{"compound": "titanium monoselenide", "space_group": "P6₃/mmc, no. 194", "method": "DFT-PBEsol", "shear modulus G [GPa]": 81, "tensile modulus [GPa]": 201}